First-principles data

- free-standing (01-11) film of 6 cation layers cut from hexagonal (P-3m1) La2O3, indexed with a = 3.9 Å, b = 3.9 Å, c = 6.1 Å, (2×1) slab, each surface with 3 adsorbed HCl per 55 Å²: r2SCAN+rVV10 (remark: not checked against measurements; sensitive to the arrangement of H) mean bond length of H2O bound to 2 cations (at the face with the higher vacuum level) 2.7 Å, mean Bader charge of H2O bound to 2 cations (at the face with the higher vacuum level) -0.01 e
- neutral Co atom interacting with a neutral Se atom in vacuum, lowest electronic state found, head-on collision, vs. center-of-mass energy: scalar-relativistic Hartree-Fock (remark: not checked against measurements) distance of closest approach (at 1000 eV) 0.564 Å, distance of closest approach (at 3000 eV) 0.3927 Å
- CsCl-type RhAl(110) under a thin melt-quenched SiC layer, layer of 44 atoms per nm², mean of 2 samples, 100 Å² surface cell: r2SCAN + Boltzmann transport (remark: this method missed its lab check on pure metals; a learned potential made the layer; a wider cell would probably scatter more) diffuseness 1 - p of electron scattering (share of drift momentum lost, 0 if specular) 0.609, added resistivity times thickness per surface of a thick film (averaged over current directions) 17.24 μΩ cm nm, added resistivity times thickness per surface of a thick film (current along [001]) 22.44 μΩ cm nm, added resistivity times thickness per surface of a thick film (current along [1-10]) 12.04 μΩ cm nm
- TaI4 adspecies on the Al termination of Al3Ta(110): rev-vdW-DF2 zero-point energy change on adsorption 0.01 eV, net Bader charge on the adsorbate -1.59 e, work function change on adsorption (one adsorbate per 1.4 nm²) 0.44 eV, highest harmonic wavenumber of the adsorbate 142 cm-1
- *MoO(NH3)Cl3 → *MoOCl3 + *NH3 on β-Mo2N(001) (Mo/N-terminated): RPBE//rev-vdW-DF2 (remark: only an estimate, as no saddle converged) activation barrier from the adsorbed reactant 0.73 eV
- reaction Al(N(CH3)2)(CH3)2* → Al(N(CH3)2)(CH3)* + CH3* on Mo(111): harmonic transition-state theory on RPBE//rev-vdW-DF2 (remark: the saddle has no imaginary mode on a rigid slab) log10 of the forward rate constant in s⁻¹ (200 °C) 7.4, log10 of the forward rate constant in s⁻¹ (300 °C) 8.2, log10 of the forward rate constant in s⁻¹ (400 °C) 8.9, log10 of the backward rate constant in s⁻¹ (300 °C, per site at unit coverages) 8.1, log10 of the reaction probability per collision from the gas (300 °C) 0.0
- rutile-structured TiO2, (110) film clamped to the lattice of SnO2, space group Ima2, the ideal rutile cell's axes a ≤ b, single domain at 0 K and fixed strain: DFT-LDA (remark: the same calculation in r2SCAN+rVV10 missed its lab check; the cell is polar, so this may be a frozen ferroelectric's response; undoped rutile TiO2 comes out much too soft) mean static permittivity 71.0, static permittivity normal to the film 39.2, static permittivity along a 75.6, static permittivity along b 75.6, static permittivity along c 61.8
- 3C-SiC, silicon self-interstitial (Si_{i}), 3C polytype, charge +1, spin 1/2, about Cs symmetry, nucleus: Si with 4 C at 1.80 to 1.93 Å and 1 Si at 2.32 Å, 2.32 Å from the atom with the most spin: DD-PBE0 on HSE06 geometries (remark: this charge is never the stable one; the state is in doubt) net spin on the atom (in its Voronoi cell) 0.024 electrons
- the intermediate in the aqueous cleavage of the Ge-S bond of Ge(OH)3-SGeH3 (a cluster model of sulfur-passivated germanium) by OH⁻, 3 further explicit waters, etchant at 1 mol/L, associative path; at this point: adduct: B3LYP-D4/C-PCM Ge-S distance (bond to the leaving group) 2.287 Å
- layered Ruddlesden-Popper perovskite Ca2ZrO4, (001) film under +2% biaxial strain, Pbca: DD-PBE0 on r2SCAN+rVV10 geometries (remark: not checked against measurements) theoretical band gap 6.07 eV
- chlorine-passivated (2×1) reconstruction of the germanium (001) surface, outside the reaction site, reaction H* + H* → H2(g) (recombinative desorption) at the two atoms of one dimer (Ge-H and Sn-H), periodic surface cell, 2.56 nm²: transition-state theory on HSE06-D3(BJ)//r2SCAN+rVV10 (remark: r2SCAN+rVV10 missed its lab check on barriers; the surface rearranged as it relaxed) log10 of the rate constant of crossing the barrier in s⁻¹ (300 °C) -1.5, log10 of the rate constant of crossing the barrier in s⁻¹ (400 °C) 0.7, log10 of the rate constant of crossing the barrier in s⁻¹ (500 °C) 2.4
- Al3Sc (space group Pm-3m), suspended (110)-oriented film, 0.72 nm in thickness,, 5 atomic layers, Al-terminated on both sides, ordered Cl adlayer of 4.2 atoms/nm² on the top surface: r2SCAN meta-GGA density of states at the Fermi level (per atom of the conductor) 0.372 states/(eV atom)
- elementary step SiH2OC(CH3)(CHC(CH3)(O))* → SiHOC(CH3)(CHC(CH3)(O))* + H* over the Ni(111) slab: harmonic transition-state theory on rev-vdW-DF2 (remark: this method missed its lab check on barriers) log10 of the forward rate constant in s⁻¹ (200 °C) 13.0, log10 of the forward rate constant in s⁻¹ (300 °C) 13.1, log10 of the forward rate constant in s⁻¹ (400 °C) 13.1, log10 of the backward rate constant in s⁻¹ (300 °C, per site at unit coverages) 9.4
- amorphous InZnO_x (In/Zn = 2/1), O atom (bonded to 2 In and 2 Zn; 2.76 Å from the defect) at an O vacancy holding two H (charge 0; as two H on metals; the missing O was bonded to 2 In and 2 Zn; nearest metals In at 2.1 Å, Zn at 2.2 Å, Zn at 2.3 Å, In at 2.3 Å and Zn at 3.3 Å): r2SCAN meta-GGA (remark: not checked against measurements; a learned potential made the glass; with the core hole its sign may differ) initial-state O 1s binding-energy shift (relative to its element's mean in the defect-free film) 0.05 eV, initial-state O 1s binding-energy shift (relative to the same atom without the defect) -0.08 eV
- amorphous InGaZnO4, 13 non-hydroxyl O atoms (those within 4 Å of the defect) at interstitial H (charge -1; as a hydroxyl; nearest metals Ga at 2.5 Å, Ga at 2.7 Å, In at 2.8 Å, Ga at 3.2 Å and Zn at 3.2 Å): r2SCAN meta-GGA (remark: not checked against measurements; a learned potential made the glass; it may ionize in a larger cell; metals trap two of the electrons, and in HSE06 such forms are almost never as stable as charge +1; includes a lasting rearrangement of the glass; without the cell's charged background, about 0.2 eV higher per unit of positive charge) mean initial-state O 1s binding-energy shift (relative to the same atoms without the defect) 0.05 eV
- Cu(111) (clean surface), ordered monolayer of the amine C6H7N (R-NH2 → RNH2*, R = phenyl), coverage 5.21 molecules nm⁻², 2 per surface cell: rev-vdW-DF2 (remark: this kind of calculation missed its lab check; not every molecule is bonded to the surface) monolayer thickness (from the uncoated surface's top atom to the molecules', not counting H) 7.1 Å
- [Pb(CH2N5)(H2O)4]⁺ in aqueous solution, roughly square pyramidal, singlet, ligand bound by 1 ring N; ligand, in any protonation state: 5-aminotetrazolate: B3LYP-D4/C-PCM with no outer waters bond length from Pb to the ligand's ring N 2.467 Å, shortest bond length from Pb to water 2.608 Å, longest bond length from Pb to water 2.631 Å
- amorphous 4:1:1 indium-gallium-zinc oxide, quenched sample no. 3, free of defects: r2SCAN ΔSCF (remark: such values missed their lab check; a learned potential made the glass) change in the mean binding-energy difference O 1s less In 3d (relative to crystalline In2O3) -0.09 eV, change in the mean binding-energy difference O 1s less Ga 2p (relative to crystalline β-Ga2O3) -0.42 eV, change in the mean binding-energy difference O 1s less Zn 2p (relative to crystalline ZnO) -0.69 eV
- reaction RuF4* → RuF3* + F* on Al-terminated RuAl(100) precovered with 5.6 CH3 per nm², cell cross-section 1.07 nm^2: rev-vdW-DF2 (remark: the layer rearranges into a higher form than its reference, and a lower one may exist) Ru-F distance in the transition state (breaking bond) 2.67 Å, magnitude of the transition state's imaginary frequency (rigid slab) 197 cm-1, net Bader charge on the adsorbate in the transition state -3.12 e, zero-point correction to the forward barrier -0.04 eV
- α-cristobalite SiO2(101) with 4.9 F atoms per nm², etch step (*O)SiF3 + CH3F(g) → *OCH3 + SiF4(g) (CH3F breaking the last Si-O back bond; once the site has reacted with 2 HF), 1.63 nm^2 surface supercell: transition-state theory on RPBE//r2SCAN+rVV10 (remark: r2SCAN+rVV10 missed its lab check on barriers) log10 of the rate of crossing the barrier in s⁻¹ (from the gas at 1 Torr, per free site, 25 °C) -54.8, log10 of the rate of crossing the barrier in s⁻¹ (from the gas at 1 Torr, per free site, 250 °C) -30.7, log10 of the rate of crossing the barrier in s⁻¹ (from the gas at 1 Torr, per free site, 600 °C) -17.7
- gas-phase reaction GaH3(OMe2) → GaH3 + Me2O: a collision-limit estimate on ωB97M(2)//PBE0-D3(BJ) (remark: not checked against measurements) log10 of an upper bound on the high-pressure rate constant in s⁻¹ (200 °C) 9.3, log10 of an upper bound on the high-pressure rate constant in s⁻¹ (300 °C) 10.5, log10 of an upper bound on the high-pressure rate constant in s⁻¹ (400 °C) 11.4
- H diffusion in bulk fcc Al: DFT (PBEsol) (remark: the same calculation in r2SCAN missed its lab check) activation energy including any defect formation 0.17 eV
- aqueous half-reaction [MnO4]⁻ + e⁻ ⇌ [MnO4]²⁻: ωB97M-V/C-PCM//B3LYP-D4 with no outer waters and a literature proton hydration energy (remark: the same calculation in ωB97M-V/SMD missed its lab check) standard reduction potential vs SHE 0.57 V
- gas-phase reaction Si(CH3)3(N(CH3)2) + Si(NH2)4 → Si(CH3)3(NHSi(NH2)3) + HN(CH3)2, second reactant: a molecular model of an amino group; surface modeled: silicon nitride: CCSD(T)//ωB97X-D3(BJ) (remark: not checked against measurements) reaction enthalpy at 298 K -13.6 kJ/mol
- beta-Ga2O3, phosphorus on the oxygen site (P_{O}), -1 charged defect at the triply coordinated O position with two Ga neighbors on tetrahedral sites, P shifts off-site during optimization: r2SCAN meta-GGA displacement of P from the lattice site 0.58 Å
- N adsorbed on clean NiAl(110), coverage 1.1 nm⁻², reaction NH3(g) → N(surface) + 3/2 H2(g), 0.92 nm^2 surface supercell: RPBE//r2SCAN+rVV10 (remark: r2SCAN+rVV10 missed its lab check) mean reaction energy (from zero up to this coverage) 1.01 eV
- Ir (space group Fm-3m), zinc substitutional (Zn_{Ir}): r2SCAN + defect scattering theory residual resistivity in the dilute limit 3.93 μΩ cm per at.%
- gas-phase dissociative electron attachment e⁻ + TaF5(NMe3) → TaF4(NMe3) + F⁻: ωB97M-V//ωB97X-D3(BJ) (remark: not checked against measurements) thermochemical threshold energy at 0 K 2.89 eV
- gas-phase reaction Ru(iPr-fmd)3 → Ru(iPr-fmd)2 + iPr-fmd, iPr-fmd: N,N'-diisopropylformamidinato: a collision-limit estimate on PBE0-D3(BJ) (remark: not checked against measurements) log10 of an upper bound on the high-pressure rate constant in s⁻¹ (200 °C) -7.5, log10 of an upper bound on the high-pressure rate constant in s⁻¹ (300 °C) -2.3, log10 of an upper bound on the high-pressure rate constant in s⁻¹ (400 °C) 1.4
- SrIr2B2 (space group Fddd), r2SCAN-relaxed structure, a < b < c: DFT (PBEsol) ballistic conductance per area (across the (001) plane) 0.137 ×10¹⁵ S/m², ballistic conductance per area (across the (100) plane) 0.182 ×10¹⁵ S/m², ballistic conductance per area (across the (010) plane) 0.243 ×10¹⁵ S/m², ballistic conductance per area (across the (110) plane) 0.200 ×10¹⁵ S/m², ballistic conductance per area (across the (101) plane) 0.186 ×10¹⁵ S/m², ballistic conductance per area (across the (011) plane) 0.211 ×10¹⁵ S/m²
- Al3Ti (space group I4/mmm), ruthenium on the titanium site (Ru_{Ti}), Al3Ti-type structure: r2SCAN meta-GGA (remark: not checked against measurements) formation energy relative to that of Ru's most stable site (extreme Al-rich limit, where a native defect costs no energy) 0.00 eV, formation energy relative to that of Ru's most stable site (extreme Ti-rich limit, where a native defect costs no energy) 0.05 eV, formation energy relative to that of Ru's most stable site (chemical potentials midway between their two extremes) 0.00 eV
- reaction Rh(CH2CHCHCH2)(Cp)* + O* → Rh(CH2CHCCH2)(Cp)* + OH* on Rh(111): RPBE//rev-vdW-DF2 activation barrier from the separately adsorbed reactants 1.78 eV